Calculated properties

[r2SCAN] Sc4PtAu3 (space group Pmm2, orthorhombic): nearest neighbours (Sc–Pt) = 2.69 Å, nearest neighbours (Sc–Au) = 2.77 Å
[r2SCAN] MgIn6Ga8 (space group R-3, rhombohedral): nearest neighbours (Ga–Ga) = 2.58 Å, nearest neighbours (Mg–Ga) = 2.81 Å, nearest neighbours (In–Ga) = 2.99 Å
[r2SCAN+rVV10] SmBi3S6 (space group P21/m, monoclinic): nearest neighbours (Bi–S) = 2.64 Å, nearest neighbours (Sm–S) = 2.86 Å
[r2SCAN] Ba6PtCu (space group R-3, rhombohedral): nearest neighbours (Ba–Pt) = 3.15 Å, nearest neighbours (Ba–Cu) = 3.28 Å
[r2SCAN] CuAuZn4 (space group C2/m, monoclinic): nearest neighbours (Cu–Zn) = 2.52 Å, nearest neighbours (Au–Zn) = 2.63 Å
[r2SCAN] Li2Ba2TeO6 (space group R-3m): nearest neighbours (Li–O) = 1.80 Å, nearest neighbours (Te–O) = 1.93 Å, nearest neighbours (Ba–O) = 2.89 Å
[r2SCAN] Sc2Pd3Ga (space group P-3m1, trigonal): nearest neighbours (Pd–Ga) = 2.68 Å, nearest neighbours (Sc–Pd) = 2.72 Å
[r2SCAN] GdCo2SiC (space group Cmcm, orthorhombic): nearest neighbours (Co–C) = 1.75 Å, nearest neighbours (Co–Si) = 2.35 Å, nearest neighbours (Gd–C) = 2.57 Å